short-circuited Pt/PbTiO3/Pt heterostructure (tetragonal P4mm film, all layers (001)-oriented), 13 cation planes thick, ending in TiO2, fcc Pt strained to fit the film, abrupt single-domain model; TASK on r2SCAN+rVV10 geometries (remark: not checked against measurements; a band edge is near the Fermi level in r2SCAN+rVV10, so carriers may spill into the film); out-of-plane electric field in the film (negative if it opposes the polarization): -2.4 MV/cm
ferroelectric Pca2_1 Hf0.5Zr0.5O2(001) film sandwiched between Mo(110) electrodes under short-circuit conditions, 8 cation planes thick, ordered alloy, bcc Mo strained to fit the film, abrupt single-domain model, polarization counted from cubic fluorite, with 1 O added for each outermost cation at its top interface, polarized away from the top interface; r2SCAN+rVV10 (remark: not checked against measurements); out-of-plane electric field in the film (negative if it opposes the polarization): -3.2 MV/cm